According to r²SCAN+D3, MnSiO₃ clinopyroxene (remark: D3 may have made this false) has a theoretical band gap of 2.67 eV. According to AM05, LuCo₃ in R-3m has a spin moment of Lu of 0.14 μB and a spin moment of Co of 1.46 μB.